DFT results

Task: estimate the TPSS result for Heusler MnPd2In (at 10 GPa).
Answer: net magnetization 1.0 Bohr magnetons per atom

Task: estimate the r²SCAN result for TaTiFe4 (F-43m, #216) (lattice parameters set to HfTiFe4 values) (remark: doubtful).
Answer: ⟨d_NN⟩ 2.592 angstrom and avg. NN distance at the Ta site (16 neighbors) 2.907 angstrom

Task: estimate the PBEsol result for TaW4 (R-3m, #166) (biaxially strained by -1% in the (11-20) plane).
Answer: computed band gap 0.0 eV

Q: What does rVV10 give for YCoSi2 (Cmcm, #63) (lattice parameters set to LaCoSi2 values)?
A: The near-Fermi-level density of states (DOS, window half-width ≈ 0.2 eV) is 0.503 states/eV per atom, the spin polarisation of the electronic states near the Fermi level is 22.20 % and the largest single-site spin moment (m_max) is 0.539 μB.

Task: estimate the PBEsol result for SrBi2ZrO6 (R3, #146) (at 2 GPa) (remark: without LO-TO splitting).
Answer: highest phonon wavenumber at q = 0 (without LO–TO splitting) 613 1/cm

Task: estimate the PBEsol result for ordered Mg0.25Cd0.75Se (Pmm2, #25) (remark: doubtful).
Answer: static dielectric constant κ 10

Task: estimate the SevenNet-l3i5 (machine-learned potential) result for Sc3PS2 (Immm, #71).
Answer: formation enthalpy -1.9 eV/atom

Task: estimate the PBEsol result for AlBPSb (P3m1, #156).
Answer: electron effective mass m* 0.26 m0

Q: What does PBEsol give for rutile tin(IV) oxide (P42/mnm, #136) (biaxially strained by -1.2% in the (100) plane)?
A: The E(ε) − E(0) is 2.976 meV atom⁻¹ and the average in-plane stress (σ_xx + σ_yy)/2 (tensile > 0) is -3.024 GPa.

Task: estimate the r²SCAN result for ordered Cd0.5Hg0.5Se0.5Te0.5 (Pm, #6) (+0.8% axial strain in the [001] direction).
Answer: a-axis length 6.297 angstrom, b-axis length 4.514 angstrom, cell parameter along the c axis 9.085 angstrom, crystal density 6.682 g/cm³, ⟨d_NN⟩ 2.721 angstrom and minimum distance from Se to its nearest neighbors 2.678 angstrom

Task: estimate the sX-LDA result for Pt2CuSi (P4/mmm, #123) (lattice parameters set to Rh2CuSi values).
Answer: computed band gap 0.0 eV

Q: What does PBEsol give for scandium sesquitelluride (R-3, #148)?
A: The G_Hill is 25.99 GPa, the Hill-averaged Young's modulus is 63.45 GPa, the elastic stiffness c11 is 68.67 GPa, the elastic stiffness c12 is 19.84 GPa, the elastic stiffness c13 is 24.11 GPa and the elastic stiffness c33 is 67.59 GPa.

Task: estimate the SevenNet-l3i5 (machine-learned potential) result for Zr2TiO (C2/c, #15).
Answer: G_Hill 44.45 GPa, Hill-averaged Young's modulus 122.0 GPa, max. Γ phonon freq. (computed cell) 367.3 1/cm, mixing energy relative to Zr3O and Ti3O in the R-3c structure 4.265 meV atom⁻¹, VRH Poisson's ratio 0.372 and longitudinal sound speed in the polycrystalline material 6.014 km s⁻¹

Q: What does HISS+SOC give for Ti3TaNb2W3Al3 (Imm2, #44) (biaxially strained by +2% in the (001) plane)?
A: The mean atomic volume is 17 A^3/atom.

Q: What does PBEsol give for ordered Mg0.25Cd0.75S0.5Se0.5 (R3m, #160) (remark: doubtful)?
A: The static dielectric constant κ is 9.

Task: estimate the SG4 result for Mg2CdCuS4 (R3m, #160).
Answer: near-Fermi-level density of states (DOS, window half-width ≈ 0.2 eV) 0.549 states/eV per atom

Task: estimate the r²SCAN result for LiSePS (Pm, #6).
Answer: mean atomic volume 20 A^3/atom

Task: estimate the PBEsol result for Ta2ZrSi3C6 (P3m1).
Answer: near-Fermi-level density of states (DOS, window half-width ≈ 0.4 eV) 0.316 states/eV per atom

Q: What does PBEsol give for CaLaSi2 (Cmcm, #63) (lattice parameters set to BaLaSi2 values)?
A: The resistivity ρ at 300 K is 50 uOhm cm.

Task: estimate the HSE06 result for MgZn2O3 (Immm, #71).
Answer: formation enthalpy -1.9 eV/atom

Task: estimate the r²SCAN result for trilithium nitride (Pm-3m, #221) (+2% strain along [001], no Poisson relaxation).
Answer: ⟨d_NN⟩ 1.943 angstrom, minimum distance from N to its nearest neighbors 1.933 angstrom and maximum distance from N to its first-shell neighbors 1.972 angstrom

Q: What does PET-MAD-S 1.6 (machine-learned potential) give for rock salt gallium mononitride?
A: The directionally averaged lattice thermal conductivity κ_L at 300 K is 11.97 W m-1 K-1 and the isotropic average of the lattice thermal conductivity tensor at 300 K in the absence of isotopic disorder is 12.04 W m-1 K-1.
Experimentally, GaN (P63mc) has a thermal conductivity of 2 W/(cm K) (approximate).

Task: estimate the r²SCAN result for MoCu3 (P4/mmm, #123).
Answer: formation enthalpy 0.1 eV/atom

Task: estimate the optPBE-vdW result for HfTe2 (P63mc).
Answer: near-Fermi-level density of states (DOS, window half-width ≈ 0.2 eV) 0.258 states/eV per atom